DFT results

r²SCAN gives a neutral Ge vacancy (site 3 of 4) in Ge4Bi3InTe10 (Pm) (36-atom cell, from the pure elements) (remark: doubtful: it includes the strain energy of another functional's geometry) a ΔE_f of 0.75 eV. HSE06 gives the neutral V_Hf defect (13-fold site) in Co2Hf3Si4 (C2/m, #12) (27-atom cell, chemical potentials of the pure elements) (remark: doubtful: it includes the strain energy of another functional's geometry) a ΔE_f of 3.29 eV. PBEsol gives a neutral Co vacancy (next to 2 Al, 6 Co and 4 Ti) in Ti2Co3Al3 (P4mm) (32-atom cell, from the pure elements) a ΔE_f of 1.57 eV. SG4 predicts that the neutral V_Ga defect (site 2 of 6) in Ga6NP5 (P3m1, #156) (48-atom cell, chemical potentials of the pure elements) (remark: doubtful) has a ΔE_f of 3.75 eV. PBEsol predicts that the neutral P_In defect in ordered In0.25Ga0.75P (P-4m2, #115) (32-atom cell, chemical potentials of the pure elements) has a ΔE_f of 2.14 eV. PET-OMat-S (machine-learned potential) gives the neutral Br_P defect in Ca4PAsBr2 (P2/m, #10) (32-atom cell, chemical potentials of the pure elements) a ΔE_f of 0.41 eV. HSE06+D3(BJ) gives the neutral V_S defect (next to 1 Ta and 2 Zr) in Zr3TaS8 (R-3m, #166) (24-atom cell, chemical potentials of the pure elements) (remark: doubtful: it includes the strain energy of another functional's geometry) a ΔE_f of 4.23 eV. PBEsol gives the neutral Mo_Hf defect (site 3 of 3) in Hf3MoC2Si2 (P3m1, #156) (32-atom cell, chemical potentials of the pure elements) a ΔE_f of 1.43 eV. LDA gives the neutral V_Hf defect (7-fold site) in Hf2Te3 (R-3, #148) (in the tellurium-rich limit, using a cell of 30 atoms) (remark: doubtful: it includes the strain energy of another functional's geometry) a ΔE_f of -0.30 eV. r2SCAN+D3(BJ)-ATM predicts that the neutral La_i defect in La4RhO7 (C2/m, #12) (36-atom cell, chemical potentials of the pure elements) (remark: doubtful: it includes the strain energy of another functional's geometry) has a ΔE_f of -1.89 eV. r²SCAN predicts that the neutral Sb_P defect in ordered GaP0.2Sb0.8 (I-4, #82) (40-atom cell, chemical potentials of the pure elements) has a ΔE_f of 0.57 eV. r²SCAN gives the neutral O_i defect in ordered Ti2Ga0.5Al0.5N (P-6m2, #187) (32-atom cell, chemical potentials of the pure elements) a ΔE_f of -3.38 eV. GAM gives the neutral O_i defect in Sr2FeAs2O6 (C2/m, #12) (33-atom cell, chemical potentials of the pure elements) (remark: doubtful: it includes the strain energy of another functional's geometry) a ΔE_f of -1.24 eV. HSE06 predicts that the neutral V_Y defect in CaY6Se8 (Fm-3m, #225) (60-atom cell, chemical potentials of the pure elements) (remark: doubtful: it includes the strain energy of another functional's geometry) has a ΔE_f of 0.98 eV. PBEsol predicts that the neutral Li_i defect in In3Al3P5Sb (Cm, #8) (36-atom cell, chemical potentials of the pure elements) (remark: doubtful) has a ΔE_f of 0.06 eV. HSE06 predicts that the neutral Zr_Co defect in Zr2Co6B (Fm-3m, #225) (36-atom cell, chemical potentials of the pure elements) (remark: doubtful: it includes the strain energy of another functional's geometry) has a ΔE_f of 1.70 eV.